CaIrSn5 (P4/mmm)
functional: r2SCAN
L* value: 82
a* value: 1
CIELAB b*: -2
C* (CIELAB color): 2

MgAgAs (F-43m)
functional: r2SCAN
L* value: 67
a* value: 3
CIELAB b*: 5
C* (CIELAB color): 6